Simulation summary

Compound	Symmetry	System	Method	Remark	¹⁷O Fermi contact term [MHz]	Axial component of the ¹⁷O hyperfine tensor, (A∥ − A$_{iso}$)/2 [MHz]	¹⁷O quadrupole coupling constant [MHz]	Spin-up minus spin-down electron count in the atom's Voronoi cell [electrons]
hafnia (HfO$_2$)	Pca2$_1$, #29	(V$_{O}$ + Zr$_{Hf}$) complex, charge -1, spin 1/2, on the O site with 4 Hf at a mean 2.18 Å, about C1 symmetry, nucleus: O with 3 Hf at 2.02 to 2.17 Å, 5.48 Å from the atom with the most spin	DD-PBE0 on HSE06 geometries	the electron may be partly the host's own	-6.54	-0.85	1.73	0.007